Calculated properties

clean Cu2O(111) surface, O atom (bonded to H and C, and to Cu of the surface; donating an H bond to O) of intact adsorbed MeOH, θ = 0.81 nm⁻²; PBEsol ΔSCF on r2SCAN+rVV10 geometries (remark: its lab check passed, but had no case like this; another termination may be more stable; the surface is metastable, as it has a lower form; includes a rearrangement of the slab); core-level O 1s binding energy (from the vacuum level of the adsorbate-free surface, calibrated to one measured line) 538.97 eV; core-level O 1s binding-energy shift (relative to the substrate's own line) 2.96 eV
amorphous In-Ga-Zn oxide (In:Ga:Zn = 3:2:1), O atom (bonded to 2 In and 1 Ga; to 2 In and 2 Ga without the defect; 3.14 Å from the defect) at an O vacancy (charge +2; the missing O was bonded to 1 In, 2 Ga and 1 Zn; nearest metals Zn at 2.4 Å, Ga at 2.5 Å, In at 2.8 Å, Ga at 2.9 Å and Ga at 3.5 Å); LAK on r2SCAN geometries (remark: such values missed their lab check; a learned potential made the glass); quadrupole coupling C_Q of ¹⁷O 3.17 MHz
gaseous ZnCl2(NHMe2), name: dichloro(dimethylamine)zinc; binary-encounter-Bethe (BEB) theory on G0W0 levels//ωB97X-D3(BJ) (remark: this method missed its lab check); peak total electron-impact ionization cross section 17.6 Å²
clean W(100) surface, recoil ejection of W from the surface, kick 25° from the outward normal at a random open azimuth to the outermost W atom with 9 W-W bonds to the surface, 0.80 nm² cell at 0 K, single trajectory after a 13.4 eV recoil; r2SCAN molecular dynamics; gain in potential energy (at 153.09 fs) 7.31 eV; gain in potential energy (at 194.86 fs) 8.04 eV; gain in potential energy (at 251.62 fs) 8.34 eV; gain in potential energy (at 319.02 fs) 8.25 eV
an extra Li atom in amorphous Ru46W28N26, relaxed from the largest voids, mean over sites; RPBE on r2SCAN geometries (remark: not checked against measurements; a learned potential made the glass; the glass settled further at some sites); solution energy (against bulk Li) -0.69 eV
sapphire (Al2O3), Tc incorporated on the Al sublattice, -1 charge state, S = 1/2, symmetry close to C3; DD-PBE0 on HSE06 geometries; net spin on all the Al atoms 0.02 electrons; net spin on all the O atoms 0.15 electrons; net spin on all the Tc atoms 0.83 electrons
amorphous In-Ga-Zn oxide (In:Ga:Zn = 2:3:1), O atom (bonded to 1 In, 1 Ga and 1 Zn at 1.86 to 2.06 Å), defect-free, quenched sample 5; r2SCAN with semicore states (remark: such values missed their lab check; a learned potential made the glass); quadrupole coupling C_Q of ¹⁷O 4.64 MHz
clean α-MoO3(010), ligand transfer O* + SOBr2 → O-SOBr* + Br*, which hands Br to a top Mo atom (originally bonded to 6 O), lateral cell area of 1.29 nm²; HSE06-D3(BJ)//r2SCAN+rVV10 (remark: not checked against measurements; the ligand ends on another atom; the slab may be too thin); reaction energy (from the separated reactants to the product, at the best site found) 0.61 eV
hexagonal La2O3 in P-3m1, trigonal, H–Zr defect pair (H_i–Zr_La), q = -2; r²SCAN (remark: such values missed their lab check); initial-state O 1s binding-energy shift from the perfect crystal (mean over 2 atoms 4.2 Å from the defect's centre) -0.18 eV; initial-state O 1s binding-energy shift from the perfect crystal (one atom 4.3 Å from the defect's centre) 0.25 eV; initial-state O 1s binding-energy shift from the perfect crystal (one atom 5.1 Å from the defect's centre) -0.12 eV
cleavage of the Al–P bond by HBr in water for the AlCl2(H2O)-PH2 cluster model of AlP, with 3 extra waters treated explicitly, 1 mol L⁻¹ preassembled etchant, metal first coordinates the incoming group; r2SCAN-D4/SMD//B3LYP-D4 (remark: this method missed its lab check; the change with temperature is unreliable; the metal has fewer neighbors than in many solids, so may react far more easily than its film; the metal may hold too few waters; ωB97M-V's barriers on metals are below measured ones); log10 of the Eyring rate per bond in s⁻¹ (80 °C, 1 mol/L of preassociated etchant) 5.8
thermal ALD of Cu on Cu(111) from Cu(hfac)2, then HCHO, doses: 10 Pa for 2 s then 100 Pa for 10 s, with 5 s purges, hfac: hexafluoroacetylacetonate; a mean-field microkinetic model on RPBE//rev-vdW-DF2 (worse than guessing on published processes) (remark: this model missed its lab check; the precursor already loosens a ligand as it lands; the model has no sink for the precursor's carbon, so any that stays limits growth; no growth of Cu; that may be false, as this functional puts deposition too far uphill); net Cu growth per cycle (100 °C) 0.00 atoms/nm²; net Cu growth per cycle (200 °C) 0.00 atoms/nm²; net Cu growth per cycle (300 °C) 0.00 atoms/nm²; net Cu growth per cycle (400 °C) 0.00 atoms/nm²
amorphous Ga-Zn oxide (Ga:Zn = 1:2), Zn atom (bonded to 4 O; 3.60 Å from the defect) at interstitial H (charge +1; as a hydroxyl; nearest metals Ga at 2.2 Å, Ga at 2.4 Å, Zn at 2.5 Å, Zn at 2.7 Å and Zn at 2.9 Å); r²SCAN (remark: not checked against measurements; a learned potential made the glass; without the cell's charged background, about 0.2 eV higher per unit of positive charge; with the core hole its sign may differ); initial-state Zn 1s binding-energy shift (relative to its element's mean in the defect-free film) 0.21 eV; initial-state Zn 1s binding-energy shift (relative to the same atom without the defect) 0.15 eV
rutile GeO2 in P42/mnm, Co on Ge's site, net spin 2 μB at charge -1 and 3 μB at charge -2, in a metastable form at charge -1; HISS (remark: a lower electronic state was found; such barriers missed their lab check, and real ones can be far lower); classical capture barrier from the configuration-coordinate curves (electron capture at charge -1) 0.09 eV; Marcus capture barrier (electron capture at charge -1) 0.11 eV; Marcus capture barrier (hole capture at charge -2) 0.69 eV
HfO2 (polar orthorhombic Pca2₁) doped with Sr on 6.25% of the cation sublattice and charge-balanced by vacancies on 3.12% of O sites, (001) film, equibiaxial strain +2%, one SQS realization (Hf30Sr2O62), lowest unconstrained path found for polarization switching in 32 f.u.; PBEsol (remark: not checked against measurements; the path passes a structure below both polar states); switching barrier 25.7 meV per formula unit
the aqueous cleavage of the Si-O bond of SiF3-OHf(OH)3 (a cluster model of a silicate of Hf) by water, 3 further explicit waters, in pure water, an alternative to the lowest path found, associative path; LC-ωPBE-D3(BJ)/SMD//B3LYP-D4 (remark: this method missed its lab check; the metal has fewer neighbors than in many solids, so may react far more easily than its film; the metal may hold too few waters; forms with a further bridge, which can be much lower, were left out); Gibbs energy barrier at 25 °C (largest rise from the reactants or any minimum reached first) 52.5 kJ/mol
NbN in P-6m2, O migration by the interstitial mechanism, in the fastest direction, along [001], under 1 bar of O2, as if the solution stayed dilute and no compound formed; r2SCAN+rVV10 + harmonic transition-state theory on rescaled r2SCAN geometries and vibrations (remark: not checked against measurements; a lower path may have been missed); log10 of the permeability in atoms/(m s) (100 °C) -29.5; log10 of the permeability in atoms/(m s) (400 °C) -8.5; log10 of the permeability in atoms/(m s) (800 °C) 1.3